First-principles data

PBE0-D3(BJ)//ωB97X-D3(BJ) gives cleavage of the GaCl–OH bond in gas-phase GaCl(OH) (remark: not checked against measurements) a bond dissociation energy D_0 of 2.04 eV. r2SCAN predicts that the 24 Zn atoms in amorphous 3:1:2 indium-gallium-zinc oxide (defect-free quenched configuration #1) (remark: such values missed their lab check; a learned potential made the glass) has an average absolute nuclear quadrupole coupling constant C_Q of ⁶⁷Zn across all sites of 18.9 MHz, an average absolute nuclear quadrupole coupling constant (C_Q) of ⁶⁷Zn for the 21 sites with 4-fold oxygen coordination of 18.9 MHz and an average absolute nuclear quadrupole coupling constant (C_Q) of ⁶⁷Zn for the 3 sites with 5-fold oxygen coordination of 18.6 MHz. r2SCAN gives nickel in an interstitial position (Niᵢ) in monoclinic YAl₃N₄ (space group Cm) (atomically ordered alloy) (remark: a lower state may be missing) a number of singly occupied orbitals in the +3 charge state of 1, a number of singly occupied orbitals in the +2 charge state of 2, a number of singly occupied orbitals in the +1 charge state of 1, a number of singly occupied orbitals in the 0 charge state of 0.0, a local magnetic moment on the Ni atom in charge state +3, within its PAW sphere of 0.67 Bohr magnetons and a local magnetic moment on the Ni atom in charge state +2, within its PAW sphere of 1.38 Bohr magnetons. RPBE predicts that H₂O adsorbed on the clean TiN(100) surface (adsorbed as the whole molecule, 0.86 per square nanometre) (remark: the same calculation in r2SCAN+rVV10 missed its lab check) has an adsorption energy, defined as E(adsorbate/surface) − E(surface) − E(free adsorbate) of -0.23 eV. r2SCAN+rVV10 gives a free-standing (100) film of 6 cation layers cut from polar orthorhombic (Pca21) ZrO2 (polar axis c, with 1 HF taken up on each face per 26 Å² cell) (remark: not checked against measurements) a cation interlayer relaxation Δd_1,2 vs. bulk (counted from the surface inward, top and bottom averaged) of 0.4 %, a cation interlayer relaxation Δd_2,3 vs. bulk (counted from the surface inward, top and bottom averaged) of 0.3 % and a cation interlayer relaxation Δd_3,4 vs. bulk (counted from the surface inward, top and bottom averaged) of 0.2 %. r2SCAN-D4//ωB97X-D3(BJ) gives the gas-phase dissociative ionization e⁻ + Mo(Me-amd)2 → Mo(Me-amd)⁺ + Me-amd + 2 e⁻ (Me-amd: N,N'-dimethylacetamidinato) (remark: not checked against measurements) a 0 K thermochemical limit for the reaction of 9.80 eV. PBE0-D3(BJ)//ωB97X-D3(BJ) predicts that the gas-phase ion-pair formation e⁻ + AlMe(NMe2) → AlMe⁺ + NMe2⁻ + e⁻ (remark: not checked against measurements) has a 0 K thermochemical limit for the reaction of 9.65 eV. HSE06-D3(BJ)//r2SCAN+rVV10 predicts that the reaction H2(g) + C2H5* → H* + C2H6(g) (exchange with a surface group; the molecule's H atom bonds to the surface group's C atom, and the rest of the molecule stays on the surface) at a surface Al atom on otherwise H-covered AlN(0001) (H on three top atoms in four, a neighbouring Al bears H, 1.00 nm² cell) (remark: not checked against measurements) has an adsorption energy of the reactant before it reacts (negative values mean binding) of -0.40 eV, a reaction energy ΔE, separated reactants → separated products of 0.17 eV, a product-complex energy relative to the separated reactants (products adsorbed, not yet desorbed) of -0.19 eV and an energy cost of desorbing the gaseous product from the surface of 0.36 eV. r2SCAN+rVV10 gives a Zr atom (in Cl2Zr; bonded to 2 Cl, and to 3 Si of the surface) of reacted ZrCl4 (split into Cl2Zr (on Si) and 2 × Cl (on Si)) on Si(100)-p(2×2) (clean, buckled dimers) (θ = 0.85 nm⁻²) (remark: other products may be lower) a d_min(Zr–Cl) of 2.32 Å, a longest Zr–Cl bond of 2.33 Å, a distance from Zr to the nearest surface Si atom of 2.63 Å, a length of the longest bond from zirconium to surface silicon of 2.98 Å and a perpendicular height above the outermost heavy atom of the adsorbate-free substrate of 1.4 Å. r2SCAN+rVV10 gives one Hf atom on a free-standing pristine ZrS₂ monolayer with the octahedral 1T structure (TS for passing through the sheet) (remark: the spin state depends on the k-mesh) a Hirshfeld moment on Hf of 0.08 Bohr magnetons and a N↑ − N↓ of 2 Bohr magnetons. CCSD(T)//ωB97X-D3(BJ) predicts that the gas-phase dissociation In(vinyl)3 → In(vinyl)2 + C2H3 (remark: not checked against measurements) has a bond dissociation energy D_0 of 3.14 eV. LAK on r2SCAN geometries predicts that an O atom (bonded to 2 In, 1 Ga and 1 Zn; 2.91 Å from the defect) at an O vacancy holding one H (charge -1; as H on metal; the missing O was bonded to 2 In and 2 Zn; nearest metals Zn at 2.0 Å, In at 2.3 Å, In at 2.4 Å, Ga at 2.5 Å and Zn at 2.6 Å) in amorphous 3:1:1 indium-gallium-zinc oxide (remark: such values missed their lab check; a learned potential made the glass; it may ionize in a larger cell; metals trap two of the electrons, and in HSE06 such forms are almost never as stable as charge +1) has a NQCC C_Q for ¹⁷O of -2.53 MHz.